PET-OMat-S (machine-learned potential) gives trigonal PtNi3Cu2Al4 [P3m1, no. 156] an average volume per atom of 14 Å^3/atom.